Computed values

the gas-phase dissociation AlCl(NCO) → Al(NCO) + Cl by B2GP-PLYP-D3(BJ)//ωB97X-D3(BJ) (remark: not checked against measurements) → energy required to break the bond at T = 0 K 3.06 eV
gas-phase dissociation BMe(OiPr) → BMe + OiPr by r²SCAN-D4//ωB97X-D3(BJ) (remark: not checked against measurements) → energy required to break the bond at T = 0 K 4.96 eV
gas-phase dissociation GeMe3(StBu) → GeMe3 + StBu by ωB97M-V//ωB97X-D3(BJ) (remark: not checked against measurements) → energy required to break the bond at T = 0 K 3.39 eV
the gas-phase dissociation TeEtF → TeEt + F by PBE0-D3(BJ)//ωB97X-D3(BJ) (remark: not checked against measurements) → energy required to break the bond at T = 0 K 3.47 eV
gas-phase dissociation GeH3(SMe) → GeH2(SMe) + H by CCSD(T)//ωB97X-D3(BJ) (remark: not checked against measurements) → energy required to break the bond at T = 0 K 3.46 eV
gas-phase dissociation MoCl2(OMe) → MoCl2 + OCH3 by B2GP-PLYP-D3(BJ)//ωB97X-D3(BJ) (remark: not checked against measurements) → energy required to break the bond at T = 0 K 3.97 eV
gas-phase dissociation Ru(C2Me2)(CO)3 → Ru(C2Me2)(CO)2 + CO, C2Me2: 2-butyne by r²SCAN-D4//ωB97X-D3(BJ) (remark: not checked against measurements) → energy required to break the bond at T = 0 K 1.66 eV
the gas-phase dissociation Al(SH)3 → Al(SH)2 + SH by CCSD(T)//ωB97X-D3(BJ) (remark: not checked against measurements) → energy required to break the bond at T = 0 K 3.97 eV